First-principles data

Compound, Case, Method, Remark, Result
H2* → 2 H* on W(110), -, rev-vdW-DF2, -, "transition-state H–H bond length for the bond being broken 1.05 Å; magnitude of the imaginary vibrational wavenumber at the saddle point, slab kept rigid 716 cm⁻¹; transition-state net Bader charge of the adsorbate -0.31 e; E_ZPE(TS) − E_ZPE(IS) -0.07 eV"
reaction NH* + O* → OH* + N* on Al-terminated γ-TiAl(110), -, RPBE//rev-vdW-DF2, -, energy barrier measured from the isolated adsorbed reactants 1.18 eV
fluorine interstitial (F_i) in amorphous In-Zn oxide with In:Zn = 1:1, "charge -1, as a fluoride ion, with F bonded to Zn at 2.04 Å, In at 2.10 Å, Zn at 2.11 Å", r²SCAN, a learned potential made the glass, harmonic frequency of the defect's highest localized mode with the host clamped 443 cm⁻¹; Bader charge on that F atom -0.80 e
dissociative attachment process e + WH2F4 → H⁻ + WHF4 in the gas phase, -, r2SCAN-D4//ωB97X-D3(BJ), not checked against measurements, thermochemical onset at 0 K 1.58 eV
amorphous InGaZnO4 generated with a cooling rate of 270 K/ps, "O atom (neighbours Ga at 1.86 Å (which has 4 O), In at 2.15 Å (6 O), In at 2.35 Å (6 O), In at 2.45 Å (6 O)), pristine, quenched model 1, 1 eV broadening, energies calibrated against the measured ZnO peak", r2SCAN with half a core hole, such values missed their lab check; a learned potential made the glass, O K-edge NEXAFS peak position (5th of 5) 546.8 eV
the aqueous cleavage of the Si-O bond of Si(NH2)(OH)2-OSiH3 (a cluster model of silicon oxynitride) by acid hydrolysis with H3O⁺, "3 further explicit waters, etchant at 1 mol/L, associative path", DLPNO-CCSD(T)/CBS//B3LYP-D4 plus ωB97M-V/SMD solvation, this method missed its lab check, "Gibbs energy change ΔG for forming the prereaction complex from the separated reactants at 25 °C -6.4 kJ mol⁻¹; ΔG‡(TS1) vs. separated reactants (Si–O formation, 25 °C) 1.6 kJ mol⁻¹; Gibbs free energy of the first intermediate (adduct) relative to the separated reactants at 25 °C -8.8 kJ mol⁻¹; free energy of intermediate 2 (an adduct) with respect to the isolated reactants at 25 °C 9.7 kJ mol⁻¹; ΔG‡ for H transfer via TS3 measured from the separated reactants at 25 °C 22.2 kJ mol⁻¹; Gibbs energy ΔG at 25 °C of the third intermediate (an adduct) referenced to infinitely separated reactants 10.2 kJ mol⁻¹"
dissociation of adsorbed MoCl3 into MoCl2* and Cl* on Si-terminated Mo3Si(110), -, rev-vdW-DF2, this method missed its lab check; no saddle was found on the path, energy of the highest point on the proposed path relative to the adsorbed reactant 0.20 eV
HfF4(100) with one added HfF4 unit, "added Hf atom (originally bonded to 6 F) carrying 1 PMe3, 1.52 nm² cell", r2SCAN+rVV10, -, "Bader charge of the Hf atom 2.78 e; total ligand charge by Bader partitioning 0.27 e; outward shift of the Hf atom 0.16 Å; shortest Hf–surface bond length 2.09 Å; CN of Hf to the surface (remaining bonds, excluding ligands) 4"
"platinum cluster containing 3 atoms, supported on iridium(111)", most stable isomer lying flat on the surface, r2SCAN+rVV10, -, "min. d(Pt–Pt), intracluster 2.59 Å; shortest bond length to surface Ir 2.54 Å; total Bader charge of the cluster -0.43 e; Σm_Hirshfeld over the cluster atoms (spin only) 0.0 μ_B; cluster–substrate binding energy excluding the relaxation of the detached cluster (positive = bound) 10.87 eV"
a-Si3N4 with an areal density of 4.3 per nm² for NH2 and 4.3 per nm² for NH, "reaction [C5H9O2]* + Hf(NMe2)4 → NMe2* + [C5H9O2]Hf(NMe2)3 (Hf(NMe2)4 = tetrakis(dimethylamido)hafnium) at a full inhibitor layer of pivalic acid (bound by tBuCOOH + NH2* → C5H9O2* + NH3; 3.4 per nm²), 1.16 nm² periodic slab, gas held at 10 Pa", transition-state theory on r2SCAN+rVV10, "not checked against measurements; from a constrained structure, not a true saddle; its edge-sharing tetrahedra may be unusually reactive; one patch of a glass that a learned potential made; other bonds change too; the slab has a lower form; with estimated vibrations", "Arrhenius activation energy Ea with the adsorbed state as initial state, T = 250 °C 5.64 eV; log10 of the pre-exponential factor for the reaction from the adsorbed state in s⁻¹ at 250 °C 8.6; decadic logarithm of the rate coefficient in s⁻¹ for reaction out of the adsorbed state at 250 °C -45.8; log10 γ (γ = reaction probability per collision) at 250 °C -59.7"
the 180° domain wall on (010) in polar orthorhombic (Pca21) Hf0.75Zr0.25O2, "with the tetragonal pattern reversed and the polar layers in register, which is locally Pbca, cations ordered with one Zr in each 12-atom cell", LDA on r2SCAN+rVV10 geometries, not checked against measurements, "domain wall energy density -36 mJ/m²; domain-wall migration barrier for a one-step move of the whole wall, oxygen crossing the cation plane 248.0 mJ/m²"
cluster of 3 Ag atoms on the bare TaC(100) surface, no chemical reaction with the support, r2SCAN+rVV10, this method missed its lab check, energy of the heaped or upright form less the flat-lying form 0.40 eV
the reaction Mo(CH3NCH2)(N(CH3)2)* → Mo(N(CH3)2)* + CH3NCH2* on Mo(111), -, r2SCAN+rVV10//rev-vdW-DF2, this method puts whole depositions too far uphill, reaction energy for separately adsorbed reactants and products -0.04 eV
amorphous indium gallium zinc oxide with an atomic ratio of In:Ga:Zn = 1:1:4, "O atom (bonded to 1 In, 1 Ga and 1 Zn; 3.34 Å from the defect) at an O vacancy holding one H (charge +1; as H on metal; the missing O was bonded to 1 In and 2 Zn; nearest metals Zn at 1.8 Å, In at 2.0 Å, Zn at 3.0 Å, Zn at 3.1 Å and Ga at 3.1 Å)", r²SCAN, such values missed their lab check; a learned potential made the glass, ¹⁷O quadrupolar coupling constant C_Q 4.78 MHz; η (EFG) 0.41
gas-phase dissociative electron attachment e⁻ + GaCl(NEt2) → GaCl⁻ + NEt2, -, ωB97M-V//ωB97X-D3(BJ), not checked against measurements, thermochemical onset at 0 K 0.57 eV
dissociative electron capture by gaseous ClF3 to give ClF2⁻ and atomic fluorine, -, PBE0-D3(BJ)//ωB97X-D3(BJ), not checked against measurements, thermochemical onset at 0 K -2.60 eV
the reaction CH3COH* → CH2COH* + H* on Rh(111), -, rev-vdW-DF2, not checked against measurements, reaction energy for separately adsorbed reactants and products -0.14 eV
the aqueous cleavage of the Si-N bond of Si(NHSiH3)2(OH)-NHSiH3 (a cluster model of silicon nitride) by water, "3 further explicit waters, in pure water, direct path with no adduct", PBE0-D3(BJ)/SMD//B3LYP-D4, this method missed its lab check, "Gibbs energy change ΔG for forming the prereaction complex from the separated reactants at 25 °C 13.8 kJ mol⁻¹; ΔG‡ relative to separated reactants (Si–O forming, Si–N breaking, 3 H transfers, 25 °C) 100.4 kJ mol⁻¹; product-complex free energy at 25 °C, referenced to the free reactants -18.7 kJ mol⁻¹"
cleavage of the Ge-H bond in Ge(GeH3)3-H (Ge cluster model) by aqueous OH⁻, "adduct-free direct alternative to the lowest reaction path identified, at 1 M etchant with 3 more explicit waters", r2SCAN-D4/SMD//B3LYP-D4, this method missed its lab check; ωB97M-V's barriers for Ge and SiGe are far above those from measured etch rates, largest free energy barrier at 25 °C measured from the reactants or any preceding minimum 118.6 kJ mol⁻¹
bare Ru(0001), "reaction RuCp2 → C10H9Ru* + H* (by C-H scission; RuCp2 = bis(cyclopentadienyl)ruthenium) at a full inhibitor layer of bis(dimethylamino)dimethylsilane (bound by SiMe2(NMe2)2 → SiC6H17N2* + ½ H2; 1.9 per nm²), less one molecule per cell,, 1.57 nm² cell, gas at 10 Pa", transition-state theory on r2SCAN+rVV10, "not checked against measurements; assumes that the H is carried off; from a constrained structure, not a true saddle; the top may be a constrained point on the way into the layer; with estimated vibrations", "log10 of the net rate per site in s⁻¹ at 150 °C, ignoring competing reactions 4.2; log10 of the net rate per site in s⁻¹ at 250 °C, ignoring competing reactions 4.2; log10 of the net rate per site in s⁻¹ at 350 °C, ignoring competing reactions 4.1"
Si, "Bi(Si)–N(i) complex, charge +2, Cs symmetry, atom: the defect's N, with 3 Si as neighbours", r²SCAN, -, highest local vibrational mode (LVM) frequency with only this atom allowed to move 783 cm⁻¹; single-atom vibrational frequency along the axis of intermediate stiffness with all other atoms frozen 741 cm⁻¹; single-atom vibrational frequency in the softest direction with all other atoms frozen 261 cm⁻¹
"Int2 (Sc(OH)2(H2O)-OSc(OH)2(H2O) + HF, Sc–O cleavage, Sc2O3 cluster model, aq.)", "3 further explicit waters, etchant at 1 mol/L, a path on which the metal first binds the new group; at this point: with the bond whole and a new group other than water on the metal", ωB97M-V/SMD//B3LYP-D4, -, WBI(Sc–O_leaving) 0.20; q_IAO(central Sc) 1.41 e; leaving O atom charge (IAO) -0.69 e; Wiberg bond index of the newly formed Sc–F bond 0.64
amorphous SiO2 surface with an OH density of 4.1 nm⁻², "reaction [C4H10O2Si]H* + Ru(EtCp)2 → [C4H10O2Si]Ru(EtCp)* + EtCpH (Ru(EtCp)2 = bis(ethylcyclopentadienyl)ruthenium) at a full inhibitor layer of butyltrihydroxysilane (bound by Si(nBu)(OH)3 + H* → SiC4H11O2* + H2O; 2.8 per nm²), less one molecule per cell,, 1.45 nm² periodic slab, gas held at 10 Pa", transition-state theory on optB88-vdW//r2SCAN+rVV10, not checked against measurements; an unconfirmed saddle; one patch of a glass that a learned potential made; the slab has a lower form; with estimated vibrations, decadic logarithm of the rate coefficient in s⁻¹ for reaction out of the adsorbed state at 250 °C -8.3
c-In2O3, "erbium at the indium position, 24d Wyckoff site with 6 oxygen neighbors, average site–O distance 2.19 Å", r²SCAN, -, "Q_Bader(Er), q = 0 2.19 e"